bare W(100), one impact of a neutral 15 eV He atom, incident along the normal, on a line that passes 1.08 Å from W at the top and 1.44 Å from W 1.5 Å below the top, slab at 0 K, at the moment of the greatest force on the projectile by PBEsol on r²SCAN geometries (remark: not checked against measurements; one trajectory, not a mean) -> E_pot relative to the resting slab plus the isolated projectile 11.28 eV
bare Pt(111), one impact of a neutral 14.3 eV Xe atom, incident at 45° from the normal, on a line that passes 1.71 Å from Pt at the top and 0.47 Å from Pt at the top, slab at 0 K, at the moment of the greatest force on the projectile by PBEsol on r²SCAN geometries (remark: not checked against measurements; one trajectory, not a mean) -> E_pot relative to the resting slab plus the isolated projectile 4.15 eV
dimerized Si(100) (2×1) with a single F chemisorbed on every dimer atom, one impact of a neutral 5 eV Cl atom, incident along the normal, on a line that passes 1.31 Å from Si 2.5 Å below the top and 0.63 Å from Si 3.9 Å below the top, slab at 0 K, at the moment of the greatest force on the projectile by r2SCAN meta-GGA (remark: not checked against measurements; one trajectory, not a mean) -> E_pot relative to the resting slab plus the isolated projectile 2.36 eV